Computed values

Task: estimate the r2SCAN+rVV10 result for 1T'-MoTe2 (001) on zircon-type GdVO4 (100) (remark: this method failed a lab check: work of separation).
Answer: ideal work of separation 0.41 J/m^2

Q: What does r2SCAN+rVV10 give for the YF3 (111)/Fe (110) interface (remark: this method failed a lab check: a work of adhesion's change between two substrates)?
A: The ideal work of separation is 0.84 J/m^2, the work of adhesion W_ad (at most 2γ_metal) is 0.84 J/m^2 and the wetting angle is 135 deg.

Task: estimate the r2SCAN+rVV10 result for rhombohedral Sb2Te2Se (0001) on palmierite-type Ba3P2O8 (0001).
Answer: ideal work of separation 0.25 J/m^2, shortest nearest-neighbor distance across the interface 3.51 Å and interfacial dipole energy 0.34 eV

Q: What does r2SCAN+rVV10 give for L12 ScRh3 (100) on TiSi2 (010) (Cmcm)?
A: The ideal work of separation is 5.53 J/m^2, the shortest nearest-neighbor distance across the interface is 2.28 Å and the ΔΦ (ScRh3 relative to TiSi2) is -0.38 eV.

Task: estimate the r2SCAN+rVV10 result for trigonal CaMg2N2 (0001) on cubic PbSe (100).
Answer: ideal work of separation 0.73 J/m^2, shortest nearest-neighbor distance across the interface 2.41 Å and interfacial dipole energy -0.98 eV

Task: estimate the r2SCAN+rVV10 result for tetragonal AgGaSe2 (103) on tetragonal CuInSe2 (103), fit 2.
Answer: work of separation W_sep 1.35 J/m^2, distance between the closest film and substrate atoms 2.40 Å and dipole at the interface 0.45 eV

Q: What does r2SCAN+rVV10 give for cubic GeTe (110) on orthorhombic LaInO3 (001)?
A: The ideal work of separation is 1.13 J/m^2 and the shortest nearest-neighbor distance across the interface is 1.88 Å.

Task: estimate the r2SCAN+rVV10 result for Pm-3m NbO(100) on P42/nmc ZrO2(001) (remark: this method failed a lab check: work of separation).
Answer: ideal work of separation 1.89 J/m^2

Q: What does r2SCAN+rVV10 give for the TaN-ended Ta2N (10−11)/Cu3Au (111) interface?
A: The ideal work of separation is 2.49 J/m^2, the work of adhesion W_ad (at most 2γ_metal) is 2.49 J/m^2, the wetting angle is 58 deg and the interfacial distance is 1.98 Å.

Q: What does r2SCAN+rVV10 give for tetragonal TiSb2 (101) on TiSi2 (001) (Cmcm)?
A: The ideal work of separation is 1.75 J/m^2, the shortest nearest-neighbor distance across the interface is 2.56 Å and the ΔΦ (TiSb2 relative to TiSi2) is -0.23 eV.

Task: estimate the r2SCAN+rVV10 result for hexagonal MgTe (11-20) on c-BN (110).
Answer: ideal work of separation 0.25 J/m^2, shortest nearest-neighbor distance across the interface 2.28 Å and interfacial dipole energy 0.18 eV

Q: What does r2SCAN+rVV10 give for Pm-3m SrMg(111) on Fm-3m Ag(111)?
A: The ideal work of separation is 1.74 J/m^2, the shortest nearest-neighbor distance across the interface is 2.72 Å and the ΔΦ (SrMg relative to Ag) is -1.45 eV.